DFT results

SCAN gives C2WZr in Pmm2 a density of states within about 0.2 eV of the Fermi level of 0.695 states/eV per atom and a mean Fermi velocity of 3.058 10⁵ m/s. DFT-PBE gives RbKNiSb2 in Cmcm a largest spin moment on one atom of 0.000 μB. PBE+D3(BJ) gives Mo3Se8W in Pmm2 (+0.75% equibiaxial strain in (010)) a volume of 20.0 Å³/atom. GFN1-xTB (tight binding) predicts that As5In8P3 in P2 has an elastic Debye temperature of 204.3 K. PET-OMat-S (machine-learned potential) predicts that Pb2HfTiO6 in I4/m (-0.75% biaxial strain in the (001) plane) has a volume of 13.2 Å³/atom. PBE+D3(BJ) gives PbPtS4 in P-3m1 a density of 7.287 g/cm³, a mean distance to the nearest neighbour of 2.545 Å, a lattice constant a of 3.697 Å, a lattice constant c of 10.21 Å and a mean distance from the Pb site to its 6 nearest neighbours of 2.666 Å. rSCAN predicts that B2C2InMg in Pmm2 has a density of states within about 0.2 eV of the Fermi level of 0.168 states/eV per atom. DFT-PBEsol predicts that NiSi4Zr in R-3m has a volume of 15.4 Å³/atom.